With r2SCAN, we obtain for an O atom (bonded to 3 Ga; 2.70 Å from the defect) at an O vacancy with one H 2.6 Å away (charge -1; as H on metal; the missing O was bonded to 3 Ga; the metals nearest to the vacant site are Ga at 1.4 Å, Ga at 1.6 Å, Ga at 2.2 Å, Ga at 3.4 Å and Zn at 3.4 Å) in amorphous ternary oxide containing gallium and zinc in a mole ratio of 2 to 1 (remark: not checked against measurements; a learned potential made the glass; metals trap two of the electrons; without the cell's charged background, about 0.2 eV higher per unit of positive charge; with the core hole its sign may differ) a ΔEB(O 1s, initial state) with respect to the pristine-film O average of -0.73 eV and an O 1s BE shift (initial state only, same atom, defective minus pristine) of -0.20 eV.
With r2SCAN, we obtain for an O atom (bonded to 2 Ga and 2 Zn; to 1 In, 1 Ga and 2 Zn without the defect; 2.94 Å from the defect) at interstitial H (charge -1; as a hydroxyl; nearest metals Zn at 2.4 Å, In at 2.6 Å, In at 2.7 Å, Ga at 2.9 Å and Zn at 2.9 Å) in amorphous phase of In-Ga-Zn-O with 1:1:2 cation stoichiometry (remark: not checked against measurements; a learned potential made the glass; it may ionize in a larger cell; metals trap two of the electrons, and in HSE06 such forms are almost never as stable as charge +1; includes a lasting rearrangement of the glass; without the cell's charged background, about 0.2 eV higher per unit of positive charge; with the core hole its sign may differ) a ΔEB(O 1s, initial state) with respect to the pristine-film O average of 0.23 eV and an O 1s BE shift (initial state only, same atom, defective minus pristine) of 0.62 eV.
With r2SCAN, we obtain for an O atom (bonded to 1 Ga and 2 Zn; 2.81 Å from the defect) at interstitial H (charge +1; as a hydroxyl; nearest metals Ga at 2.3 Å, Zn at 2.4 Å, Ga at 2.4 Å, Ga at 2.6 Å and Zn at 2.7 Å) in amorphous Ga-Zn oxide (Ga:Zn = 1:2) (remark: not checked against measurements; a learned potential made the glass; without the cell's charged background, about 0.2 eV higher per unit of positive charge; with the core hole its sign may differ) a ΔEB(O 1s, initial state) with respect to the pristine-film O average of -0.28 eV and an O 1s BE shift (initial state only, same atom, defective minus pristine) of -0.01 eV.
With r2SCAN, we obtain for an O atom (bonded to 4 In; 3.08 Å from the defect) at interstitial H (charge +1; as a hydroxyl; nearest metals In at 2.6 Å, Ga at 2.7 Å, In at 2.7 Å, In at 2.8 Å and In at 2.8 Å) in amorphous In-Ga-Zn oxide (In:Ga:Zn = 3:1:1) (remark: not checked against measurements; a learned potential made the glass; without the cell's charged background, about 0.2 eV higher per unit of positive charge; with the core hole its sign may differ) a ΔEB(O 1s, initial state) with respect to the pristine-film O average of 0.37 eV and an O 1s BE shift (initial state only, same atom, defective minus pristine) of 0.08 eV.
Calculations on an O atom (bonded to 3 Ga; 2.92 Å from the defect) at interstitial H (charge +1; as a hydroxyl; nearest metals Ga at 2.5 Å, Ga at 2.6 Å, In at 2.8 Å, Ga at 2.8 Å and Ga at 2.8 Å) in amorphous ternary oxide containing indium and gallium in a mole ratio of 1 to 5 with r2SCAN (remark: not checked against measurements; a learned potential made the glass; includes a lasting rearrangement of the glass; without the cell's charged background, about 0.2 eV higher per unit of positive charge; with the core hole its sign may differ) yield a ΔEB(O 1s, initial state) with respect to the pristine-film O average of 0.13 eV and an O 1s BE shift (initial state only, same atom, defective minus pristine) of -0.02 eV.
With r2SCAN, we obtain for an O atom (bonded to 1 In, 1 Ga and 2 Zn; 2.80 Å from the defect) at an O vacancy holding one H (charge -1; as H on metal; the missing O was bonded to 1 Ga and 2 Zn; nearest metals Ga at 1.6 Å, Zn at 1.7 Å, Zn at 2.3 Å, Zn at 3.1 Å and Zn at 3.2 Å) in amorphous phase of In-Ga-Zn-O with 1:1:4 cation stoichiometry (remark: not checked against measurements; a learned potential made the glass; metals trap two of the electrons, and in HSE06 such forms are almost never as stable as charge +1; without the cell's charged background, about 0.2 eV higher per unit of positive charge; with the core hole its sign may differ) a ΔEB(O 1s, initial state) with respect to the pristine-film O average of 0.12 eV and an O 1s BE shift (initial state only, same atom, defective minus pristine) of -0.18 eV.
With r2SCAN, we obtain for an O atom (bonded to 2 In, 1 Ga and 1 Zn; 2.79 Å from the defect) at interstitial H (charge -1; as H on metal; nearest metals In at 1.8 Å, Zn at 2.0 Å, In at 2.6 Å, Ga at 3.0 Å and Ga at 3.2 Å) in amorphous phase of In-Ga-Zn-O with 4:1:1 cation stoichiometry (remark: not checked against measurements; a learned potential made the glass; usually not the lowest form at this charge; without the cell's charged background, about 0.2 eV higher per unit of positive charge; with the core hole its sign may differ) a ΔEB(O 1s, initial state) with respect to the pristine-film O average of 0.72 eV and an O 1s BE shift (initial state only, same atom, defective minus pristine) of -0.04 eV.
Calculations on an O atom (bonded to 1 In, 1 Ga and 2 Zn; 2.87 Å from the defect) at interstitial H (charge -1; as a hydroxyl; nearest metals In at 2.5 Å, Zn at 2.6 Å, In at 2.7 Å, In at 2.7 Å and Zn at 2.8 Å) in amorphous phase of In-Ga-Zn-O with 1:2:1 cation stoichiometry with r2SCAN (remark: not checked against measurements; a learned potential made the glass; it may ionize in a larger cell; metals trap two of the electrons, and in HSE06 such forms are almost never as stable as charge +1; includes a lasting rearrangement of the glass; without the cell's charged background, about 0.2 eV higher per unit of positive charge; with the core hole its sign may differ) yield a ΔEB(O 1s, initial state) with respect to the pristine-film O average of 0.20 eV and an O 1s BE shift (initial state only, same atom, defective minus pristine) of 0.01 eV.
With r2SCAN, we obtain for an O atom (bonded to 1 In and 2 Ga; 2.33 Å from the defect) at interstitial H (charge -1; as a hydroxyl; nearest metals Zn at 2.3 Å, Ga at 2.5 Å, In at 2.7 Å, In at 3.0 Å and Ga at 3.1 Å) in amorphous In-Ga-Zn oxide (In:Ga:Zn = 2:3:1) (remark: not checked against measurements; a learned potential made the glass; it may ionize in a larger cell; metals trap two of the electrons, and in HSE06 such forms are almost never as stable as charge +1; includes a lasting rearrangement of the glass; without the cell's charged background, about 0.2 eV higher per unit of positive charge; with the core hole its sign may differ) a ΔEB(O 1s, initial state) with respect to the pristine-film O average of -0.02 eV and an O 1s BE shift (initial state only, same atom, defective minus pristine) of -0.22 eV.
Calculations on an O atom (bonded to 1 In and 2 Ga; 3.06 Å from the defect) at interstitial H (charge +1; as a hydroxyl; nearest metals Ga at 2.2 Å, Ga at 2.4 Å, Ga at 2.7 Å, Ga at 2.7 Å and Ga at 2.8 Å) in amorphous In-Ga oxide (In:Ga = 1:2) with r2SCAN (remark: not checked against measurements; a learned potential made the glass; includes a lasting rearrangement of the glass; without the cell's charged background, about 0.2 eV higher per unit of positive charge; with the core hole its sign may differ) yield a ΔEB(O 1s, initial state) with respect to the pristine-film O average of -0.12 eV and an O 1s BE shift (initial state only, same atom, defective minus pristine) of 0.07 eV.
Calculations on an O atom (bonded to 3 Ga; 2.73 Å from the defect) at an O vacancy (charge 0; the missing O was bonded to 3 Ga; nearest metals Ga at 1.5 Å, Ga at 1.6 Å, Ga at 2.1 Å, Ga at 3.6 Å and Ga at 3.7 Å) in amorphous Ga-Zn oxide (Ga:Zn = 5:1) with r2SCAN (remark: not checked against measurements; a learned potential made the glass; with the core hole its sign may differ) yield a ΔEB(O 1s, initial state) with respect to the pristine-film O average of -0.15 eV and an O 1s BE shift (initial state only, same atom, defective minus pristine) of 0.07 eV.
With r2SCAN, we obtain for an O atom (bonded to 3 In and 1 Ga; 3.16 Å from the defect) at an O vacancy holding two H (charge +2; as one H on metal and a hydroxyl; the missing O was bonded to 2 In and 1 Ga; nearest metals Ga at 1.9 Å, In at 2.2 Å, In at 2.2 Å, In at 3.4 Å and In at 3.7 Å) in amorphous ternary oxide containing indium and gallium in a mole ratio of 2 to 1 (remark: not checked against measurements; a learned potential made the glass; without the cell's charged background, about 0.2 eV higher per unit of positive charge; with the core hole its sign may differ) a ΔEB(O 1s, initial state) with respect to the pristine-film O average of 0.09 eV and an O 1s BE shift (initial state only, same atom, defective minus pristine) of 0.09 eV.